Q: What does GGA-PBEsol give for BaAl2TiO6 in P4/mmm?
A: The hole conductivity effective mass (directional harmonic mean) is 1.736 mₑ.

Task: estimate the GGA-PBEsol result for tetragonal Ta<sub>2</sub>SrO<sub>6</sub> in P4/mmm (+2% biaxial strain in the (001) plane, other dimensions held) (remark: doubtful).
Answer: hole conductivity effective mass (directional harmonic mean) 1.475 mₑ